Simulation summary

DFT-r2SCAN gives K2Al2Po3Te [Fmm2, no. 42] a conduction-band effective mass of 0.33 m0.
DFT-PBEsol gives TaVPt6 [Cmmm, no. 65] (biaxial ε∥ = +1.6%, (001) plane) (remark: without LO-TO splitting) an ω_max(Γ) of 195 cm⁻¹.
DFT-r2SCAN gives TiNi4Pt [F-43m, no. 216] a ρ of 11.10 g cm⁻³, a mean nearest-neighbour distance of 2.458 Å, an a of 6.588 Å and an average of the 6 shortest interatomic distances from the Ni site of 2.329 Å.
DFT-HSE06 predicts that Hg2SnPbAs4 [I-42m] has a stiffness matrix element C33 of 72.79 GPa, a stiffness matrix element C44 of 33.21 GPa, a VRH Poisson's ratio of 0.304, a polycrystalline longitudinal sound velocity of 3.407 km s⁻¹, a vt (polycrystal) of 1.808 km s⁻¹ and a Debye characteristic temperature from elastic data of 195.3 K.
DFT (LDA) gives Sr3InO [Pm-3m, no. 221] a density of states N(E) averaged over approximately EF ± 0.2 eV of 0.997 states/eV per atom, a GH of 22.00 GPa, a Young's modulus E in the Hill approximation of 57.26 GPa, a stiffness matrix element C11 of 62.98 GPa, a stiffness matrix element C12 of 40.61 GPa and a stiffness matrix element C44 of 34.51 GPa.
DFT-HSE06 predicts that ordered Al0.25In0.75P0.5As0.25Sb0.25 [P1, no. 1] (remark: without LO-TO splitting) has an ω_max(Γ) of 408 cm⁻¹.
HISS gives cubic BaFeO3 a calculated VBM–CBM gap of 0.00 eV.
DFT-r2SCAN predicts that Be2MgCdSe4 [I-4] has an atomic volume of 21.7 Å³ per atom.
DFT-r2SCAN predicts that Zr3Co [Cmcm, no. 63] (under +1.5% shear between [010] and [001]) has a density of states N(E) averaged over approximately EF ± 0.2 eV of 1.169 states/eV per atom, a strain energy of 0.570 meV atom⁻¹ and a shear stress of 0.622 GPa.
PET-OMat-S (machine-learned potential) gives Nb5Cr [Cmmm, no. 65] (at 20 GPa) an atomic volume of 15.7 Å³ per atom.
GW (G₀W₀@r²SCAN) predicts that SnGe3S8 [P-4] (on the lattice of SnGe3Se8) has a calculated VBM–CBM gap of 3.77 eV.
r²SCAN+rVV10 gives FeAl (iron monoaluminide) [Imma, no. 74] (biaxial ε∥ = +3%, (001) plane) a net magnetization of 1.13 μ_B/atom.